Task: estimate the PBEsol ΔSCF on r2SCAN+rVV10 geometries result for a surface Zr atom (bonded to 6 O, and to N of the adsorbate; 1.5 Å below the adsorbate-free surface's top heavy atom; one of 2 alike) beside intact adsorbed Sn(NMe2)4 on ZrO2(-111) (monoclinic, hydroxylated, bridging OH at 4.5 nm⁻²) (coverage = 0.75/nm2) (remark: its lab check passed, but had no case like this; its calibration, in a metal, may not carry over; a bond of the surface opens; less sure, as electrons probably drifted into a level that the hole pulls down; less sure for a transition metal in a compound).
Answer: core-level Zr 3d5/2 binding energy (from the vacuum level of the adsorbate-free surface, calibrated to one measured line) 185.69 eV